formula  symmetry  system  experiment  theory  remark  surface energy σ [J m⁻²]
(010) Al2 F11 H1 K2 Mg2 O1 surface  P2$_{1}$2$_{1}$2$_{1}$  -  -  r2SCAN  -  0.5
(01$\bar{1}$2) Co3 Pd12 Sc1 Ti4 surface  R3m  -  -  PBEsol  -  2.1
(100) spinel copper thiochromite surface  -  -  -  r2SCAN  -  0.8
(010) Li3 Mn2 N6 Y1 Zr2 surface  Cm  -  -  r2SCAN  -  2.1
(0001) cadmium(II) telluride surface  P$\bar{3}$m1  -  -  r²SCAN+rVV10  -  0.1
(001) Al6 Cu1 Fe2 Pd3 surface  P4/mmm  -  -  r2SCAN  -  1.7
(01$\bar{1}$2) Ag1 O3 Te1 surface  R3  -  -  r2SCAN  -  0.1
(0001) Cr2 F9 In1 O3 W2 surface  R32  -  -  r²SCAN+U  may be polar  1.1
(001) Be1 F1 O2 Y1 surface  Pnma  -  -  r2SCAN  perhaps lowered by a distortion  0.2
(110) Ga1 Ge1 Mn2 surface  P4/mmm  -  -  r2SCAN  -  1.1
(001) B2 Co9 Si4 surface  I$\bar{4}$2m  -  -  r2SCAN  -  2.1
(01$\bar{1}$2) anti-La2O3-type Mg$_{3}$Sb$_{2}$ surface  -  -  -  r2SCAN  -  0.4
(012) Be3 P4 Zn3 surface  Pmm2  -  -  r2SCAN  -  0.5
(110) Mn1 O3 Th1 surface  Pnma  -  -  r²SCAN+U  -  1.2
(213) Co2 Li1 Mo1 N4 surface  I$\bar{4}$2m  -  -  r2SCAN  -  1.2
(110) Fe12 Ga5 Ge1 V6 surface  Pmmm  -  -  r2SCAN  -  2.4
(0001) N2 W1 Zn1 surface  P6$_{3}$/mmc  -  -  r2SCAN  may be polar  1.9
(011) niobyl phosphate surface  Pnma  -  -  r2SCAN  -  0.9
(10$\bar{1}$1) Co1 Fe2 Mn2 surface  R$\bar{3}$m  -  -  r2SCAN  -  2.1
(210) B2 VMn surface  -  -  -  r2SCAN  -  2.4
(111) Ba4 O12 Ta1 Ti3 surface  P4/mmm  -  -  r2SCAN  -  1.1
(112) Co1 Sn1 Zn2 surface  P4$_{2}$/mnm  no spin  -  r²SCAN+rVV10  perhaps lowered by a distortion  1.3
(201) Cd4 Hg3 I2 Te6 surface  Cm  -  -  r²SCAN+rVV10  -  0.3
(201) aluminium oxide surface  Cc  -  Al2O3 (phase not stated): mean surface energy 0.905 J/m² (face)  r2SCAN  -  1.2
(10$\bar{1}$1) Hf1 Mn3 Nb1 Zn1 surface  P6$_{3}$mc  -  -  r2SCAN  -  2.2
TiMnOsAl  F-43m  (221) surface  -  r²SCAN+rVV10  -  2.6
(210) Al1 O6 Os1 Pb2 surface  Fm$\bar{3}$m  -  -  r2SCAN  -  1.0
Be15Al4O21  P31m  (11-21) surface  -  r2SCAN  may be polar  1.8
CaYMnC2  Pnma  (101) surface  -  r2SCAN  -  1.0
GaTi2SbO8  P2/c  (211) surface  -  r2SCAN  -  1.2
Au2Ga3Al  C2221  (310) surface  -  r2SCAN  -  1.0
(21$\bar{3}$1) Fe6 O12 Se1 surface  R$\bar{3}$  -  -  r2SCAN  -  0.9